{"formula": "Pt2SnHfSe8", "sg": "P-1", "xc": "DFT-HSE06", "density of states within about 0.4 eV of the Fermi level [states/eV per atom]": 0.119}
{"formula": "Pd6Ca8Sr", "sg": "R-3", "case": "neutral Sr interstitial (Sr_i), 30-atom host supercell", "xc": "BEEF-vdW", "density of states within about 0.4 eV of the Fermi level [states/eV per atom]": 0.459}
{"formula": "Heusler Co2MnGa", "sg": "Fm-3m", "case": "Pb substituting for Mn, 1 in 8", "xc": "DFT-r2SCAN", "density of states within about 0.4 eV of the Fermi level [states/eV per atom]": 0.749, "spin polarisation near the Fermi level [%]": -4.37, "net spin moment of the cell [μB]": 34.93, "largest spin moment on one atom [μB]": 3.209}
{"formula": "InPd7Sb2As2", "sg": "C2/m", "case": "Ga replacing As (GaAs), 1/8 substitution", "xc": "DFT-r2SCAN", "density of states within about 0.4 eV of the Fermi level [states/eV per atom]": 0.362}